First-principles data

K$_3$AsTeS$_3$ [Pnma, No. 62]
functional: HSE06
V/N: 33.1 Å3/atom

NbSeF$_2$ [P$\bar{1}$, No. 2]
functional: r2SCAN+rVV10
largest site-resolved magnetic moment: 0.50 μB
saturation magnetization: 0.00 T
absolute spin polarisation at the Fermi level: 0.00 %
FM stabilisation energy against the most favourable competing order: -5 meV per magnetic atom

AuGeN [R3m, No. 160]
functional: r2SCAN
heat of formation: 0.00 eV atom⁻¹

Mo$_3$IrTe$_5$ [Pmc2$_1$, No. 26]
functional: r2SCAN+rVV10
ρ: 8.62 g/cm^3
energy relative to the most stable decomposition products: 76 meV/atom
cohesion energy: 4.47 eV atom⁻¹
N(E$_F$): 0.12 per eV per atom

Nb6NiAl [Pm-3]
functional: r2SCAN
ρ: 7.92 g/cm^3
energy relative to the most stable decomposition products: 59 meV/atom
cohesion energy: 5.99 eV atom⁻¹
N(E$_F$): 0.99 per eV per atom

ZnTiSb2O6 [R-3m]
functional: r2SCAN+rVV10
heat of formation: -1.86 eV atom⁻¹

GeV$_4$O$_8$ [F$\bar{4}$3m, No. 216]
functional: r2SCAN
heat of formation: -2.35 eV atom⁻¹

VWCu2 [P-1]
functional: r2SCAN
remark: the magnetic order is undecided
total magnetic moment per atom: 0.03 μ_B/atom

Ir$_3$MgCa$_4$O$_{14}$ [R$\bar{3}$m, No. 166]
functional: r2SCAN
remark: the magnetic order is undecided
total magnetic moment per atom: 0.24 μ_B/atom

LaMg2GaO5 [P-1]
functional: r2SCAN
V/N: 11.9 Å3/atom

RuMg$_3$O$_5$ [C2/m, No. 12]
functional: r2SCAN
ρ: 4.45 g/cm^3
energy relative to the most stable decomposition products: 42 meV/atom
cohesion energy: 5.19 eV atom⁻¹
N(E$_F$): 0.22 per eV per atom

FeB-type HfB [Pnma, No. 62], NSP calculation
functional: r2SCAN
V/N: 12.9 Å3/atom

RuFeO$_4$ [P2$_1$2$_1$2, No. 18]
functional: r2SCAN
bulk modulus: 203 GPa

PdAg2S [Cmcm]
functional: G₀W₀@HSE06 with spin-orbit coupling
E$_{inv}$ (G0W0, negative for inverted bands): -0.48 eV
G0W0 class margin: 0.48 eV
persistent inversion energy in the single-shot GW approximation: -0.48 eV

Co2Ru5 [C2/m]
functional: r2SCAN
V/N: 12.8 Å3/atom

LiMn2CuAs2 [P-4m2]
functional: r2SCAN
total magnetic moment per atom: 0.00 μ_B/atom

Al7Te10 [R32], (10-10) surface
functional: r2SCAN+rVV10
specific surface energy: 0.37 J/m^2

VMg$_2$O$_3$(010) [Ibam, No. 72]
functional: r2SCAN+U
specific surface energy: 1.19 J/m^2

Sn$_3$O$_5$Te [P2$_1$, No. 4]
functional: r2SCAN+rVV10
heat of formation: -1.63 eV atom⁻¹

Zn$_2$BaP$_2$ [I4/mmm, No. 139]
functional: HSEsol
calculated minimum vertical gap between the valence and conduction bands: 0.78 eV
calculated band gap in the presence of spin-orbit coupling: 0.33 eV
ρ: 5.29 g/cm^3
energy relative to the most stable decomposition products: 26 meV/atom

Ni3SnTe4 [R3m]
functional: r2SCAN+rVV10
V/N: 21.6 Å3/atom

Ru$_2$SnSe$_4$ [P1, No. 1]
functional: r2SCAN+rVV10
total magnetic moment per atom: 0.00 μ_B/atom

CdTh5Se4 [R-3m]
functional: r2SCAN+rVV10
V/N: 27.1 Å3/atom

Zn$_5$Mo [Cmmm, No. 65]
functional: r2SCAN
calculated energy band gap: 0.00 eV